DFT results

compound; space group; case; functional; remark; result
monoclinic Ba2 F4 Mo1 O3; Cc, monoclinic; -; r2SCAN; -; "C11 97.1 GPa; C12 47.5 GPa; C13 45.5 GPa; C22 93.4 GPa; C23 48.7 GPa; C33 109 GPa"
tetragonal Ba6 H1 O1 Rb2 Sb5; I4/mcm, tetragonal; at a temperature of 300 K; r2SCAN+rVV10; -; "phononic part of the thermal conductivity 0.90 W m⁻¹ K⁻¹; κ_L (isotopically pure) 0.90 W m⁻¹ K⁻¹; polycrystalline lattice thermal conductivity (100 nm grain size) 0.72 W m⁻¹ K⁻¹; phonon thermal diffusivity 0.83 mm²/s; isochoric heat capacity per unit volume 1.08 MJ/(m³ K); heat-capacity-weighted anharmonic linewidth-to-frequency ratio in percent 2.7"
Ba8Bi4O17; P1; -; HSE06 with spin–orbit coupling; -; n_i(900 K) 4.1e+15 cm⁻³
Ag2CdSiSeS3; Cm; electrons; HSE06 with spin–orbit coupling; -; "S at carrier concentration 1e+18 cm⁻³ and T = 600 K -384 μV K⁻¹; S at carrier concentration 1e+19 cm⁻³ and T = 600 K -196 μV K⁻¹; S at carrier concentration 1e+20 cm⁻³ and T = 600 K -63 μV K⁻¹"
Cu2CdSiSe4; Pmn21; electrons; HSE06 with spin–orbit coupling; -; "S at carrier concentration 1e+18 cm⁻³ and T = 300 K -247 μV K⁻¹; S at carrier concentration 1e+19 cm⁻³ and T = 300 K -90 μV K⁻¹; S at carrier concentration 1e+20 cm⁻³ and T = 300 K -25 μV K⁻¹"
monoclinic Al2 Ge2 O7; P2₁/c, monoclinic; -; HSE06; -; "ε_∞ 2.92; refraction index 1.71; birefringence δ 0.032; R (below E_g) 0.068; electronic polarizability volume 11.6 Å³ per formula unit"
tetragonal F2 Fe2 O1 Se2 Sr2; I4/mmm, tetragonal; -; r2SCAN; -; "Sr RMS displacement per axis at 298 K 0.093 Å; Fe RMS displacement per axis at 298 K 0.099 Å; O RMS displacement per axis at 298 K 0.110 Å; Se RMS displacement per axis at 298 K 0.089 Å; F RMS displacement per axis at 298 K 0.100 Å"
Ta4CN3; Pm-3m; -; r2SCAN; has imaginary modes; "min. phonon freq. (imag. as negative) -192 cm-1; highest lattice vibrational frequency 642 cm-1"
tetragonal Cr2 O5 V1; I4₁/amd, tetragonal; at a temperature of 300 K; r2SCAN+U; -; "single-grain lattice thermal conductivity κ_l (a axis, 100 nm grain) 13 W m⁻¹ K⁻¹; κ_L ∥ b (within one 100 nm grain) 13 W m⁻¹ K⁻¹; intragrain lattice thermal conductivity along c for a grain size of 100 nm 4.3 W m⁻¹ K⁻¹"
NiV2O6; C2/c; at 600 K; r2SCAN+U; -; "phononic part of the thermal conductivity 1.9 W m⁻¹ K⁻¹; κ_L (isotopically pure) 1.9 W m⁻¹ K⁻¹; polycrystalline lattice thermal conductivity (100 nm grain size) 1.8 W m⁻¹ K⁻¹; phonon thermal diffusivity 0.67 mm²/s; isochoric heat capacity per unit volume 2.85 MJ/(m³ K); heat-capacity-weighted anharmonic linewidth-to-frequency ratio in percent 6.8"
La2NiO4; Cmce; -; r2SCAN+U; "has imaginary modes; without LO-TO splitting"; maximum zone-center phonon frequency (no LO-TO splitting) 691 cm-1
marcasite-type RuP2; Pnnm; -; HSE06 with spin–orbit coupling; -; "intrinsic Seebeck coefficient along the a axis at 600 K 128 μV K⁻¹; intrinsic Seebeck coefficient along the a axis at 900 K 52 μV K⁻¹; undoped b-axis Seebeck coefficient at 600 K 725 μV K⁻¹; undoped b-axis Seebeck coefficient at 900 K 521 μV K⁻¹; thermoelectric power of the undoped crystal parallel to the c axis at 600 K 196 μV K⁻¹; thermoelectric power of the undoped crystal parallel to the c axis at 900 K 76 μV K⁻¹"
tetragonal As1 Ba1 N1 Sr2; P4/mmm, tetragonal; positive charge carriers (holes); HSE06 with spin–orbit coupling; -; "S at carrier concentration 1e+18 cm⁻³ and T = 600 K 473 μV K⁻¹; S at carrier concentration 1e+19 cm⁻³ and T = 600 K 340 μV K⁻¹; S at carrier concentration 1e+20 cm⁻³ and T = 600 K 174 μV K⁻¹; S at carrier concentration 1e+21 cm⁻³ and T = 600 K 83 μV K⁻¹"
AgCuZnSnTe4; I-4; -; HSE06 with spin–orbit coupling; -; "intrinsic Seebeck coefficient along the a axis at 300 K -267 μV K⁻¹; intrinsic Seebeck coefficient along the a axis at 600 K -143 μV K⁻¹; intrinsic Seebeck coefficient along the a axis at 900 K -103 μV K⁻¹; thermoelectric power of the undoped crystal parallel to the c axis at 300 K -216 μV K⁻¹; thermoelectric power of the undoped crystal parallel to the c axis at 600 K -70 μV K⁻¹; thermoelectric power of the undoped crystal parallel to the c axis at 900 K -10 μV K⁻¹"
trigonal Cr1 In1 O6 Te1; P-31c, trigonal; -; r2SCAN+U; -; "In RMS displacement per axis at 0 K 0.032 Å; Cr RMS displacement per axis at 0 K 0.035 Å; Te RMS displacement per axis at 0 K 0.027 Å; O RMS displacement per axis at 0 K 0.052 Å"
rhombohedral Cl6 Cs4 Pb1; R-3c, rhombohedral; -; r2SCAN+rVV10 and r2SCAN; -; "position of the strongest infrared absorption band 124 cm-1; infrared intensity I_IR of the strongest IR-active phonon 423 km/mol; summed IR intensity ΣI_IR 1297 km/mol; frequency of the highest polar LO mode 187 cm-1"